Calculated properties

Crystal  Space group  System  Functional  Remark  Result
Pb₂AlNbO₆  Pmm2, #25  -1.5% biaxial strain in the (001) plane  LDA  doubtful  energy relative to the unstrained cell 5.822 meV/atom
ScBiO2Te  I4mm  -3% biaxial strain in the (110) plane  PET-OMAD-S (machine-learned potential)  -  energy relative to the unstrained cell 19.43 meV/atom; mean in-plane stress, positive in tension -6.054 GPa
SnSi₃CGe₃  Cm, #8  +3% biaxial strain in the (001) plane, other dimensions held  PET-MAD-S 1.6 (machine-learned potential)  -  energy relative to the unstrained cell 21.32 meV/atom; mean in-plane stress, positive in tension 5.450 GPa
ZrVC₂  C2/m, #12  +1.6% uniaxial strain along [100], other dimensions held  PET-OMat-S (machine-learned potential)  -  energy relative to the unstrained cell 3.762 meV/atom; uniaxial stress, positive in tension 6.771 GPa
Cu₂ZnO₄  I4₁/a, #88  +1% biaxial strain in the (110) plane  PET-OMAD-S (machine-learned potential)  -  energy relative to the unstrained cell 1.043 meV/atom; mean in-plane stress, positive in tension 1.692 GPa
In5Ga3N8  P-4  +1% biaxial strain in the (001) plane  PET-OMAD-S (machine-learned potential)  -  energy relative to the unstrained cell 1.330 meV/atom; mean in-plane stress, positive in tension 1.542 GPa
Ge5Si9  C2  +0.8% biaxial strain in the (001) plane  Tersoff (force field)  -  energy relative to the unstrained cell 1.411 meV/atom; mean in-plane stress, positive in tension 1.349 GPa
Fe3NiN  Pm-3m  +1.5% uniaxial strain along [110]  MACE-MPA-0 (machine-learned potential)  -  energy relative to the unstrained cell 1.703 meV/atom; uniaxial stress, positive in tension 3.415 GPa
La2ScAlO6  I4/m  +1% biaxial strain in the (001) plane  PBE  -  energy relative to the unstrained cell 2.181 meV/atom; mean in-plane stress, positive in tension 2.788 GPa
CdI2-type hafnium diselenide  -  -1.5% uniaxial strain along [11-20], other dimensions held  LDA  -  energy relative to the unstrained cell 2.073 meV/atom; uniaxial stress, positive in tension -1.783 GPa
3C-SiC  F-43m  -0.5% biaxial strain in the (001) plane  PET-OMat-S (machine-learned potential)  -  energy relative to the unstrained cell 0.717 meV/atom; mean in-plane stress, positive in tension -2.191 GPa
TiVO₄  Pmn2₁, #31  +1% biaxial strain in the (001) plane  MACE-MPA-0 (machine-learned potential)  -  energy relative to the unstrained cell 1.709 meV/atom; mean in-plane stress, positive in tension 2.608 GPa